Calculated properties

According to r²SCAN, orthorhombic HfZr5In6 in Immm has a maximum ρλ over the transport axes of 17.5 ×10⁻¹⁶ Ω m².

At the r2SCAN+U level, angelellite (Fe4O3(AsO4)2) shows an antiferromagnetic-to-paramagnetic transition temperature of 150 K, a magnetic transition temperature from mean-field theory (MFT) of 764 K, a Curie–Weiss temperature of -593 K, a total magnon bandwidth W_mag of 68 meV, a maximum magnon velocity of 12 km s⁻¹ and a slowest spin-wave velocity v_sw of 4.0 km s⁻¹.

According to r²SCAN, triclinic Hf2ON2 in P1 has a shortest Hf–N bond length of 2.07 Å and a shortest Hf–O bond length of 2.10 Å.

According to r²SCAN, orthorhombic Th2Au3Ga in Pmm2 has a number of electrons in occupied 6d states per Th atom of 2.9, an occupied Th 6d band centre relative to E_F of -2.80 eV, a number of electrons in occupied 5f states per Th atom of 0.5, an occupied Th 5f band centre relative to E_F of -2.03 eV, a number of electrons in occupied 5d states per Au atom of 9.5 and an occupied Au 5d band centre relative to E_F of -5.19 eV.

According to r2SCAN+rVV10 shifted to the HSE06 gap, monoclinic NaLiHgTe2 in C2/m has a computed absorption onset relative to the band gap of 0.37 eV, a photon energy at which the direct absorption coefficient reaches 10 μm⁻¹ of 2.18 eV, a direct absorption coefficient at 589 nm of 7.6 per μm and an ideal PCE at 0.5 μm absorber thickness (direct transitions only) of 23.1 %.

At the r2SCAN+U level, mcconnellite (cuprous chromite) shows an electron effective mass for density of states calculations of 1.6 m₀, an effective density of states in the conduction band at 300 K of 5.2e+19 per cm³, an energy of the next same-spin conduction band above the lowest conduction band of 0.55 eV, a m_h of 3.3 m₀, a hole density-of-states effective mass of 9.5 m₀ and a N_v at 300 K of 7.4e+20 per cm³.

According to HSE, orthorhombic CsRbLi4Sb2 in Pmm2 has a computed direct band gap of 1.37 eV, a computed band gap with SOC of 1.31 eV and a computed smallest same-k valence-to-conduction gap with SOC of 1.31 eV.

At the r²SCAN level, cubic HfCoRuSn in F-43m shows a net magnetic moment μ of 0.00 μB/atom.

At the r2SCAN+U level, Ba2Cu3O4Br2 in I4/mmm shows a shortest Cu–O bond length of 1.94 Å, a shortest Ba–O bond length of 2.76 Å and a shortest Ba–Br bond length of 3.29 Å.

At the r2SCAN+rVV10 level, orthorhombic CaInBi in Cmcm shows a number of electrons in occupied 5s states per In atom of 1.2, an occupied In 5s band centre relative to E_F of -6.34 eV, a number of electrons in occupied 5p states per In atom of 2.1, a number of electrons in occupied 6s states per Bi atom of 1.7, an occupied Bi 6s band centre relative to E_F of -11.28 eV and a number of electrons in occupied 6p states per Bi atom of 4.3.

According to r2SCAN+rVV10, orthorhombic Na3GaBr4 in Cmmm has an effective mass of electrons of 0.58 m₀.

At the r²SCAN level, monoclinic K2TlYO4 in P2/m shows an energy above the ground-state hull of 21 meV/atom, an atomization energy per atom of 4.49 eV atom⁻¹, a density of 5.69 g/cc and a formation enthalpy with spin-orbit coupling of -2.066 eV atom⁻¹.

According to r²SCAN, tetragonal Pd7AgP2 in I4/mmm has a CIE L* of 76, an a* coordinate in CIELAB color space of 3, a CIELAB b* of 2 and a CIE 1976 a,b chroma of 4.

According to r²SCAN, tetragonal Ca4SbAsO in I4mm has an effective mass of electrons of 0.30 m₀.

According to r²SCAN, tetragonal Ni4IrPt4 in I4/mmm has a volume of 13.3 Å³/atom.

At the r2SCAN+rVV10 level, monoclinic Tl2LaNpSe4 in P2/m shows a number of electrons in occupied 6d states per Np atom of 1.9, a number of electrons in occupied 5f states per Np atom of 4.2, a DOS-weighted average of E − E_VBM over occupied Np 5f states of -0.68 eV, a number of electrons in occupied 4p states per Se atom of 4.5 and a DOS-weighted average of E − E_VBM over occupied Se 4p states of -2.74 eV.

At the r2SCAN+rVV10 level, BeGeCl4 in Cmcm shows a hole density-of-states effective mass of 8.3 m₀, a N_v at 300 K of 6e+20 per cm³ and a splitting of the top two valence bands of 0.00 eV.

At the r2SCAN+rVV10 level, monoclinic Cs3Sr2US6 in C2/m shows a ΔH_f of -1.94 eV atom⁻¹.

According to r²SCAN, tetragonal Cu2MnGe in P4/mmm has a maximum ρλ over the transport axes of 18.0 ×10⁻¹⁶ Ω m².

According to r2SCAN shifted to the HSE06 gap+SOC, monoclinic Pb3(SeO3)2Cl2 in C2/c has a photon energy at which the direct absorption coefficient reaches 1 μm⁻¹ of 3.82 eV, a computed absorption onset relative to the band gap of 0.08 eV, a photon energy at which the direct absorption coefficient reaches 10 μm⁻¹ of 4.33 eV, a direct absorption coefficient at 589 nm of 0.00 per μm and an ideal PCE at 0.5 μm absorber thickness (direct transitions only) of 0.3 %.

According to r²SCAN, Sc3Ta2WC6 in C2/m has a mean ε2 over 800–2500 nm (interband only, no Drude term) of 13.

According to r²SCAN, monoclinic AcAl(PO4)2 in C2/m has an electron effective mass along b of 0.52 m₀, an electron effective mass along a direction 2° from [101] of 0.59 m₀ and an electron effective mass along a direction 8° from [10−1] of 0.66 m₀.

At the r²SCAN level, Rb3LiOsO4 in C2/c shows a computed direct band gap of 0.87 eV and a computed band gap with SOC of 0.77 eV.

At the r2SCAN+rVV10 level, rhombohedral CaMgTe2 in R-3m shows an electron effective mass for density of states calculations of 1.1 m₀, an effective density of states in the conduction band at 300 K of 2.8e+19 per cm³, a ΔE to next CB of 0.07 eV, a m_h of 0.57 m₀, a hole density-of-states effective mass of 0.71 m₀ and a N_v at 300 K of 1.5e+19 per cm³.